BaSrCu2Sb2 in Imm2 was studied in r2SCAN, where its mean distance from Sr to its 12 nearest neighbours equals 3.495 Å.